DFT results

Q: What does HSE12s give for Sn5GaMn6Zr (space group P-6m2)?
A: The magnetic moment per atom is 1.83 μ_B/atom.

Task: estimate the HSE06+D3 result for TePCl (space group P3m1) (constrained to the TeAsCl lattice).
Answer: computed bandgap 1.46 eV

Q: What does rVV10+SOC give for MnGa2S4 (space group P-3m1) (remark: not the ground state)?
A: The magnetic moment per atom is 0.70 μ_B/atom.

Task: estimate the HSE06 result for ZnPd2Ag (space group P4/mmm) (P4/mmm before relaxation).
Answer: bulk modulus B0 130 GPa

Q: What does r2SCAN+D3(BJ) give for Pd3SeS5 (space group R3) (-1% (0001) biaxial strain)?
A: The strain component in the direction normal to (0001) is 2.076 %.

Task: estimate the rigid-ion Morse (force field) result for Zn2GeO4 (space group R-3) (-2% uniaxial strain along [0001]).
Answer: lowest zone-center optical phonon frequency (negative if imaginary) 72.44 cm-1

Task: estimate the DD-r2SCANH result for CO2 (space group P42/mnm) (at 1 GPa).
Answer: computed smallest direct gap 12.33 eV

Q: What does PET-OMat-S (machine-learned potential) give for Sn2AgScSe4 (space group P-1) (atomic ordering with P-1 symmetry)?
A: The average volume per atom is 25.4 Å³ per atom.

Q: What does SevenNet-l3i5 (machine-learned potential) give for Sn2In3Ni6Pd (space group P-3m1) (remark: without LO-TO splitting)?
A: The ω_max(Γ) is 206 cm-1.

Q: What does BEEF-vdW give for SnHgCu2STe3 (space group Cm) (uniaxial strain ε = +3% along [010])?
A: The electronic DOS in a window of about ±0.2 eV centered on the Fermi energy is 0.061 states/eV per atom.

Task: estimate the PET-OMAD-S (machine-learned potential) result for AlIn4N3Sb2 (space group Cm) (remark: without LO-TO splitting).
Answer: ω_max(Γ) 665 cm-1

Q: What does rev-vdW-DF2 give for RuTa4 (space group I4/m)?
A: The electronic DOS in a window of about ±0.2 eV centered on the Fermi energy is 0.639 states/eV per atom.